[DFT-LDA] Hf3ZrN4 in Imm2, (100) surface, 7.8 Å film: mean distance to the nearest neighbour = 2.135 Å, distance between the film's outermost nuclei = 6.202 Å, shortest distance between two atoms = 2.044 Å
[DFT-LDA] Ga₂ZnS₄ in R3̄m, #166, 2D slab, 1 layer: ionization energy = 5.28 eV
[DFT (PBE)] Ni₃P₂Cl₂(010) in C2/m, #12, 4.7 Å film: density of states within about 0.2 eV of the Fermi level = 0.824 states/eV per atom
[DFT (PBE)] fluorite-type CoSi₂ in Fm3̄m, #225, Ge incorporated on the Si sublattice (GeSi), 1 in 16: density of states within about 0.4 eV of the Fermi level = 0.371 states/eV per atom
[DFT (PBEsol)] PtCoSi₂(010) in Pmc2₁, #26, 5.9 Å film: surface energy = 2.38 J/m2
[DFT (PBEsol)] YAl3N4 in Pmmm: calculated band gap = 1.56 eV
[DFT (PBE)] AlCsO₂ in Fd3̄m, #227, neutral O vacancy (VO), 32-atom cell, from the pure elements: formation energy = 6.23 eV
[r2SCAN meta-GGA] In₃P₂As in Pmm2, #25, neutral In vacancy (VIn) (site 1 of 4), 24-atom cell (remark: doubtful: the moment doesn't fit the electron count, so bands are partly filled on this k-mesh): net spin moment of the cell = 0.889 μB, largest spin moment on one atom = 0.151 μB
[DFT (PBE)] B1 NaBr(001), 9.1 Å film: ionization energy = 6.40 eV
[DFT (PBE)] wurtzite LiCl(101̄0), 10.2 Å film: mean distance to the nearest neighbour = 2.324 Å, distance between the film's outermost nuclei = 8.085 Å, shortest distance between two atoms = 2.259 Å
[PBE0@PBE] ZnSe(110), 8.0 Å film: calculated band gap = 3.64 eV; vs lab value: bulk ZnSe (F-43m): band gap 2.7 eV (bulk)
[optB88-vdW] WP2 in Cmc21: density of states within about 0.4 eV of the Fermi level = 0.180 states/eV per atom
[rSCAN] BiCs₂SbO₄ in C2, #5 (remark: doubtful: it includes the strain energy of another functional's geometry): formation energy = -1.56 eV/atom
[DFT-LDA] Ir₂WHfO₈ in Pmmm, #47: formation energy = -2.20 eV/atom
[HSEsol] LuVS4 in I41/amd: calculated band gap = 1.31 eV
[rev-vdW-DF2] Zn₂SSe(112̄0) in R3m, #160, 7.9 Å film: electron affinity = 4.07 eV
[DFT-LDA] Ni₃CoHf₆Si₆ in Cm, #8: density of states within about 0.4 eV of the Fermi level = 0.551 states/eV per atom
[DFT (PBE)] In₂Sc₂YN₅(010) in Immm, #71, 9.3 Å film (remark: doubtful: it includes the strain energy of another functional's geometry): surface energy = 0.88 J/m2
[DFT (PBEsol)] VNbO4 in I41md: density of states within about 0.4 eV of the Fermi level = 0.408 states/eV per atom, spin polarisation near the Fermi level = 76.04 %, largest spin moment on one atom = 1.285 μB
[DFT (PBEsol)] Pd₃SrO₄ in Pm3̄n, #223, neutral Sr vacancy (VSr), 32-atom cell, from the pure elements: formation energy = 6.83 eV
[HSE06 hybrid DFT] AlInCdO₄(112̄0) in R3m, #160, 5.0 Å film: ionization energy = 6.51 eV
[HSE06@PBE] PtSnS₄ in P2/m, #10, 2D slab, 1 layer: ionization energy = 6.70 eV
[GFN1-xTB (tight binding)] GeSi3 in R3m, neutral Si vacancy (next to 4 Si), under +1.5% of biaxial strain in the (0001) plane ({111} on the underlying cubic axes), 28-atom cell: calculated gap between filled and empty levels = 0.000 eV
[DFT-LDA] Cu₂BaAs₂, (101)-oriented slab, about 8 Å thick (on the ordered crystal's own axes): density of states within about 0.2 eV of the Fermi level = 0.477 states/eV per atom